DFT results

Ti₈CrGe₂ [Immm] / DFT-r2SCAN / Ge quadrupolar coupling constant C_Q (absolute value) 14.5 MHz / position of the highest-frequency peak in the germanium NQR spectrum 2.24 MHz
ordered K₀.₅Na₀.₂₅Li₀.₂₅I [Imma] / r2SCAN+rVV10 / Li quadrupolar coupling constant C_Q (absolute value) 0.016 MHz / position of the highest-frequency peak in the lithium NQR spectrum 0.008 MHz